Computed values

r2SCAN gives Y3TaPd12 (P4/mmm) a mean Bader effective charge QB of Y of 1.72 e, a mean Bader effective charge QB of Ta of 1.61 e and a mean Bader effective charge QB of Pd of -0.57 e. r2SCAN gives tetragonal Cu-Au-Zn compound Cu3Au12Zn (#123) a mean Bader effective charge QB of Cu of 0.42 e, a mean Bader effective charge QB of Au of -0.16 e and a mean Bader effective charge QB of Zn of 0.71 e. r2SCAN+U+rVV10 predicts that Cs4CuSb2Cl12 (C2/m) has a mean Bader effective charge QB of Cs of 0.88 e, a mean Bader effective charge QB of Cu of 0.92 e, a mean Bader effective charge QB of Sb of 1.71 e and a mean Bader effective charge QB of Cl of -0.65 e. r2SCAN predicts that monoclinic barium beryllium oxide (Ba3Be2O5) (#14) has a mean Bader effective charge QB of Ba of 1.55 e, a mean Bader effective charge QB of Be of 1.73 e and a mean Bader effective charge QB of O of -1.62 e. r2SCAN predicts that Sc6CuAg5 (Immm) has a mean Bader effective charge QB of Sc of 1.54 e, a mean Bader effective charge QB of Cu of -1.53 e and a mean Bader effective charge QB of Ag of -1.54 e. r2SCAN predicts that rhombohedral Sc-Ru-Ga-Sn compound Sc4Ru2GaSn (#166) has a mean Bader effective charge QB of Sc of 1.48 e, a mean Bader effective charge QB of Ru of -1.81 e, a mean Bader effective charge QB of Ga of -1.12 e and a mean Bader effective charge QB of Sn of -1.19 e. r2SCAN predicts that monoclinic Pd-Cu-Ag compound PdCuAg4 (#12) has a mean Bader effective charge QB of Pd of -0.26 e, a mean Bader effective charge QB of Cu of 0.17 e and a mean Bader effective charge QB of Ag of 0.02 e. r2SCAN gives monoclinic barium bismuth magnesium fluoride (BaBiMgF7) (#14) a mean Bader effective charge QB of Ba of 1.76 e, a mean Bader effective charge QB of Bi of 2.26 e, a mean Bader effective charge QB of Mg of 1.79 e and a mean Bader effective charge QB of F of -0.83 e. r2SCAN+U predicts that orthorhombic manganese sulfate (#62) has a mean Bader effective charge QB of Mn of 1.64 e, a mean Bader effective charge QB of S of 4.10 e and a mean Bader effective charge QB of O of -1.44 e. r2SCAN predicts that tetragonal Zr-Mn-Ir compound ZrMnIr2 (#123) has a mean Bader effective charge QB of Zr of 1.78 e, a mean Bader effective charge QB of Mn of 0.81 e and a mean Bader effective charge QB of Ir of -1.30 e. r2SCAN+rVV10 gives triclinic CdSb2H4F16 (#2) a mean Bader effective charge QB of Cd of 1.58 e, a mean Bader effective charge QB of Sb of 3.40 e, a mean Bader effective charge QB of H of 0.76 e and a mean Bader effective charge QB of F of -0.72 e. r2SCAN+U+rVV10 gives monoclinic thallium iron palladium chloride (TlFe2PdCl8) (#12) a mean Bader effective charge QB of Tl of 0.82 e, a mean Bader effective charge QB of Fe of 1.58 e, a mean Bader effective charge QB of Pd of 0.61 e and a mean Bader effective charge QB of Cl of -0.57 e.